HSE06 ΔSCF on r2SCAN geometries gives a complex of the F interstitial and a Cl-on-O substitution (F_i–Cl_O) in monoclinic zirconium(IV) oxide (charge +2, on the O site with 3 Zr at 2.05 to 2.16 Å, atom: Zr with 6 O at 2.04 to 2.38 Å, 1 F at 2.38 Å and 1 Cl at 2.47 Å, 2.4 Å from the defect) (remark: such values missed their lab check, which had only other elements) a Zr 3d core-electron binding energy shift (ΔCEBE) relative to the pristine lattice of 0.73 eV.